Simulation summary

1. 4H-SiC, (Vac_Si–S_C) defect complex, 4H polytype, charge 0, spin 1, on the hexagonal site of C and the hexagonal site of Si, about Cs symmetry, nucleus: S with 3 Si at 2.16 to 2.17 Å, part of the defect, 3.04 Å from the atom with the most spin: r2SCAN on HSE06 geometries (remark: the isotropic part lacks core polarization) isotropic ³³S hyperfine constant -5.27 MHz, dipolar part T of the ³³S hyperfine tensor (A∥ = A_iso + 2T) 0.23 MHz
2. monoclinic HfO2 (No. 14), (Sn_Hf–S_O) defect complex, charge -1, spin 1/2, on the O site with 3 Hf at a mean 2.08 Å, about C1 symmetry, nucleus: S with 1 Sn at 2.38 Å, 3 Hf at 2.39 to 3.06 Å and 1 O at 2.69 Å, part of the defect, 2.38 Å from the atom with the most spin: PBEsol on HSE06 geometries (remark: this charge is never the stable one; the isotropic part lacks core polarization) isotropic ³³S hyperfine constant 34.2 MHz, dipolar part T of the ³³S hyperfine tensor (A∥ = A_iso + 2T) 14.6 MHz